Calculated properties

amorphous oxide of In and Ga in the atomic ratio 3:1, In atom (with a share of the trapped electrons; neighbours O at 2.13, 2.20, 2.22 and 2.37 Å; nearest metal In at 2.88 Å; 4.44 Å from the defect) at interstitial H (charge -1; as a hydroxyl; nearest metals In at 2.5 Å, Ga at 2.7 Å, In at 2.8 Å, In at 2.8 Å and In at 3.1 Å) | HSE06 ΔSCF on r2SCAN geometries (remark: not checked against measurements; a learned potential made the glass; metals trap two of the electrons, and in HSE06 such forms are almost never as stable as charge +1; without the cell's charged background, about 0.2 eV higher per unit of positive charge) | In 3d core-level binding energy shift relative to the In average in the defect-free film -0.65 eV
amorphous oxide with a metal composition of In:Ga:Zn = 5:1:3, In atom (neighbours O at 2.05, 2.13, 2.15, 2.17 and 2.38 Å; nearest metal Zn at 2.79 Å; 3.98 Å from the defect) at interstitial H (charge +1; as a hydroxyl; nearest metals Zn at 2.4 Å, Zn at 2.5 Å, Zn at 2.5 Å, In at 2.6 Å and In at 2.7 Å) | LAK ΔSCF on r2SCAN geometries (remark: not checked against measurements; a learned potential made the glass; the structure isn't a minimum in HSE06; includes a lasting rearrangement of the glass; without the cell's charged background, about 0.2 eV higher per unit of positive charge) | In 3d core-level binding energy shift relative to the In average in the defect-free film 0.25 eV